Simulation summary

Crystal, Symmetry, Case, Functional, Remark, Result
clean monoclinic HfO2(-111) surface, -, "band of the skeletal bend at N bonded to two C, Hf and Si (mixed with the skeletal bend at Si bonded to two C, N and O; one mode per cell) at the reacting site after the step SiMe2(NMe2)2 → SiMe2(NMe2)* + NMe2*, 1.3 nm² cell", DFT-PBEsol, not checked against measurements; the product may have lower forms, IR band intensity per simulation cell (electric field along the surface normal) 3.1 km/mol
Cl-passivated Ge(001)-(2×1), -, "reaction H(g) + Cl* → HCl(g) (abstraction by a radical) at a surface Sn atom next to Ge, 2.56 nm² cell", r2SCAN+rVV10, not checked against measurements, "E_ads of the unreacted molecule (negative = bound) -0.07 eV; net reaction energy including product desorption, from separated reactants to separated products -1.13 eV; reaction energy to the adsorbed product state, referenced to the separated reactants, before desorption -1.42 eV; product desorption energy 0.29 eV"
bare Au(111) slab, -, "Si atom (in ClH2Si; bonded to 2 H and Cl, and to Au of the surface) of the adsorbed product of the step SiH2Cl2 → SiH2Cl* + Cl*, coverage 0.86 per nm²", PBEsol ΔSCF on r2SCAN+rVV10 geometries, "its lab check passed, but had no case like this; the real surface's full reconstruction is left out; the product may have lower forms", "Si 2p3/2 binding energy (referenced to the Fermi level, calibrated to one measured line) 100.05 eV"
"HF2⁻-induced cleavage of the Sn-O bond in the Sn(OH)3-OSn(OH)2CH3 cluster model of a tin-oxo resist, in aqueous solution", -, "3 further explicit waters, etchant at 1 mol/L, a path on which the metal first binds the new group", ωB97M-V/SMD//B3LYP-D4, "this method missed its lab check; the change with temperature is unreliable; the metal has fewer neighbors than in many solids, so may react far more easily than its film; the metal may hold too few waters; ωB97M-V's barriers on metals are below measured ones; forms with a further bridge, which can be much lower, were left out", "ΔG‡(80 °C, largest rise from reactants or any earlier minimum) 43.8 kJ/mol; log10 of the per-bond transition state theory rate in s⁻¹ at 80 °C in 1 M etchant 6.4"
the reaction AlCpCl* → Al(Cp)* + Cl* on Al/Co-terminated CoAl(110), -, -, harmonic transition-state theory on RPBE//rev-vdW-DF2, "an adsorbate's ring lies on the surface, and has nearly left its metal", decadic logarithm of the forward rate coefficient in s⁻¹ at 200 °C -0.1; decadic logarithm of the forward rate coefficient in s⁻¹ at 300 °C 2.0; decadic logarithm of the forward rate coefficient in s⁻¹ at 400 °C 3.6
HZO (HfZrO4), P21, "Ag replacing Zr, an ordered alloy, in the growth that favours it most, with chemical potentials relative to the elements of 0 eV for Ag and -9.04 eV for Zr", r2SCAN with HSE06 band edges, not checked against measurements, formation energy E_f of the defect with charge +1 for a Fermi level at the top of the valence band 2.87 eV; formation energy E_f of the defect with charge 0 for a Fermi level at the top of the valence band 3.85 eV; formation energy E_f of the defect with charge -1 for a Fermi level at the top of the valence band 5.17 eV; formation energy E_f of the defect with charge -2 for a Fermi level at the top of the valence band 7.15 eV; formation energy E_f of the defect with charge -3 for a Fermi level at the top of the valence band 10.09 eV; defect formation energy E^f for a mid-gap Fermi level 1.44 eV
(2×1)-reconstructed Si(100) carrying one F on every dimer atom, -, "etch step F(g) → F (on its neighbour Si), with the surface's Si-Si parted (the first reaction of F• near the Ge-Si back bond of (*Si)2(*SiF)GeF; Ge in place of the reacting Si atom), 1.18 nm² cell", HSE06-D3(BJ)//r2SCAN+rVV10, not checked against measurements, reaction energy from the separated reactants to the product -3.18 eV
adsorbed O3 on 4H-SiC(000-1):H with every surface C site bearing one H, -, "coverage 1.02 per nm², intact", r2SCAN+rVV10, "the gap nearly closes, so it's sensitive to the cell and method", "distortion energy of the surface on adsorption 0.02 eV; adsorbate preparation energy 0.07 eV; interaction term of the adsorption energy, with adsorbate and surface in their deformed geometries -0.65 eV; nonlocal dispersion contribution to the adsorption energy -0.13 eV; ΔZPE of adsorption 0.00 eV; highest adsorbate harmonic frequency 1088 1/cm"
indium gallium zinc oxide (ZnInGaO4), R3m, "Ce replacing In, ordered model, charge +1, no free-carrier scattering, 1e20 defects/cm³", r2SCAN + T-matrix and Boltzmann transport, "this method missed its lab check on dopants that give free carriers; the defect's scattering is probably a little low; the real, disordered material conducts heat much less well", defect contribution to the mean phonon scattering rate at 0.5 THz 0.010 ns⁻¹; defect contribution to the mean phonon scattering rate at 1 THz 0.16 ns⁻¹; defect contribution to the mean phonon scattering rate at 1.5 THz 0.92 ns⁻¹; defect contribution to the mean phonon scattering rate at 2 THz 10 ns⁻¹; defect contribution to the mean phonon scattering rate at 3 THz 37 ns⁻¹; defect contribution to the mean phonon scattering rate at 4 THz 46 ns⁻¹
a free-standing (011) film of 8 cation layers cut from polar orthorhombic (Pca21) ZrO2, -, "polar axis c, with 1 × (O replaced by N on the positive face and O replaced by F on the negative face) per 38 Å² cell", LDA on r2SCAN+rVV10 geometries, not checked against measurements; the bare film is only metastable, "energy change from the bare film (per pair of charges put on the faces, taking up HF and NH3 and giving off H2O, negative if favorable) 0.080 eV"
bixbyite indium sesquioxide, -, "H-N pair (H_i–N_O), net spin 1 μB at charge +1 and 0 μB at charge 0, in a metastable form at charge 0", HISS, "one charge is never the lowest (negative U); such barriers missed their lab check, and real ones can be far lower", "classical thermal barrier for electron capture from the 1D configuration-coordinate model, starting charge state +1 0.00 eV; Marcus electron-capture barrier, q = +1 0.00 eV"
interstitial O near the interface of SiO2 on 4H-SiC(1-100), -, "0.0 Å into the 4H-SiC from interface 2, bonded to 2 Si at charge +1, bonded to 2 Si at charge -2", TASK, one site in one model; the defect moves or rebonds away from this site; the same calculation in HSE06 missed its lab check, E(0/-2) − E_V in terms of the 4H-SiC valence band edge 2.25 eV
clean (110) facet of RuO2, -, "ordered monolayer of the carboxylic acid C9H18O2 (R-COOH → RCOO* + H*, R = octyl, H* on a surface anion), 2.55 molecules per nm², 1 per cell", rev-vdW-DF2, "this kind of calculation missed its lab check; r2SCAN+rVV10's magnetism here may be an artefact; such tilts were far too large; without spin, though the layer may be magnetic", tail tilt angle θ from the surface normal 65 °
missing O atom near the interface of an Al2SiO5 film on GaN(0001), -, "0.8 Å into the amorphous Al2SiO5 from interface 1, the Ga face, (0001), of GaN against Al2SiO5", TASK, one site in one model; a lower structure may be missing; the same calculation in HSE06 missed its lab check, energy of the +2/+1 transition level relative to the valence-band edge of GaN 1.88 eV
C, Fd-3m, "Be on C's site next to a vacancy of C, charge -1, spin 1/2, about Cs symmetry, nucleus: C with 3 C at 1.51 to 1.53 Å and 1 Be at 1.74 Å, 4.02 Å from the atom with the most spin", DFT-HSE06, -, smallest-magnitude principal value of the ¹³C hyperfine tensor 31.3 MHz; intermediate-magnitude principal value of the ¹³C hyperfine tensor 32.5 MHz; largest-magnitude principal component of the carbon-13 HFC tensor 54.6 MHz; part of the ¹³C hyperfine constant a_iso due to core-electron spin polarization -8.08 MHz
aqueous [MoO(HPO4)(H2O)4], -, "distorted octahedral, singlet, ligand bound by 1 phosphoryl O, protonated at phosphoryl O; ligand, in any protonation state: phosphate", B3LYP-D4/C-PCM with no outer waters, -, internuclear distance between the most positively charged H and the O bonded to it 0.972 Å; zero-point vibrational energy 343.6 kJ/mol; CN(Mo) 6
gaseous Ru(allyl)Cl(CO), -, name: (allyl)(carbonyl)chlororuthenium, binary-encounter-Bethe (BEB) theory on G0W0 levels//ωB97X-D3(BJ), not checked against measurements, total cross section for ionization by electron impact at 70 eV 20.4 Å²; total cross section for ionization by electron impact at 100 eV 20.0 Å²; total cross section for ionization by electron impact at 200 eV 16.0 Å²; total cross section for ionization by electron impact at 500 eV 9.50 Å²; total cross section for ionization by electron impact at 1000 eV 5.78 Å²
rutile germanium oxide, -, "Ag replacing Ge, charge +1", DFT-r2SCAN, -, 6-atom average of the O net atomic charge (Bader) at 2.0 Å from the defect center -1.06 e; 2-atom average of the Ge net atomic charge (Bader) at 2.9 Å from the defect center 2.60 e; 4-atom average of the O net atomic charge (Bader) at 3.3 Å from the defect center -1.29 e; 3-atom average of the O net atomic charge (Bader) at 3.5 Å from the defect center -1.29 e; Bader charge on a single Ge atom at 3.5 Å from the defect centre 2.59 e; 2-atom average of the O net atomic charge (Bader) at 4.3 Å from the defect center -1.26 e
amorphous Nb2O5, -, "one triplet O2 molecule, at one cell's bottleneck, in a ring of 5 Nb and 5 O atoms, centred 2.16 Å from the nearest atom of the undisturbed glass, closest contact O to O 2.47 Å", r2SCAN+rVV10, a learned potential made the glass; the search can miss sites where the gas takes an electron or reacts, jump length across the barrier 7.2 Å; greatest start-to-end displacement of an atom of the glass matrix in the activated hop 0.3 Å; E_TS − E(shallower site) for that single hop at coarser settings 1.28 eV; E_TS − E(deeper site) for that single hop at coarser settings 1.39 eV
Cu, Fm-3m, "randomly placed Zn atoms on Cu sites, 25.0 per 100 lattice sites, atoms at rest, averaged over directions", r2SCAN + Kubo-Greenwood on PBEsol geometries, -, residual resistivity ρ_0 4.2 μΩ-cm; residual electrical resistivity normalized by defect concentration 0.17 μΩ cm per % of sites
"Ge(100)-(2×1) with coadsorbed OH and H (one pair per dimer, all OH along one edge of the dimer row)", -, "band of the O-H stretch of OH bonded to Ge (one mode per cell) at the reacting site after the step O-H* + HfCl4 → O-HfCl3* + HCl, 1.3 nm² cell", DFT-PBEsol, not checked against measurements; the product may have lower forms, IR band intensity per simulation cell (electric field along the surface normal) 21 km/mol
α-cristobalite SiO2(101) with 4.9 single silanols per nm², -, "band of the umbrella of CH3 bonded to N (one mode per cell) at the reacting site after the step O-HfCl3* + MeNH2 → O-HfCl2(NHMe)* + HCl (earlier: HfCl4 binds at O-H and loses Cl as HCl), 1.6 nm² cell", DFT-PBEsol, such values missed their lab check in r2SCAN+rVV10; another conformer than in r2SCAN+rVV10; the product may have lower forms, harmonic wavenumber 1385 1/cm
rutile stannic oxide, -, "interstitial Ru, in the lowest form on its migration path", DFT-HSE06, a rival form or path lies close; the supercell may bias an open shell's anisotropy; not checked against measurements, "lowest principal value of the elastic dipole tensor for q = +2, E_F = E_VBM (positive = expansive) 7.3 eV; second-largest principal value of the elastic dipole tensor P_ij at q = +2 with the Fermi level at the valence band edge (positive sign for expansion) 7.4 eV; largest elastic dipole eigenvalue at charge +2, Fermi energy at the valence-band maximum (positive if the lattice expands) 22.0 eV"
anatase titania, I41/amd, "Co replacing Ti, charge +1, spin 1, about Cs symmetry, nucleus: O with 1 Co at 1.77 Å and 2 Ti at 2.01 Å, 1.77 Å from the atom with the most spin", DD-PBE0 on HSE06 geometries, "a lower, rearranged state exists", ¹⁷O Fermi contact term -6.33 MHz; electron–nuclear dipolar coupling constant T for ¹⁷O (A∥ = A_iso + 2T) -16.1 MHz; ¹⁷O quadrupolar coupling constant C_Q -4.54 MHz; local spin population from Voronoi analysis 0.161 electrons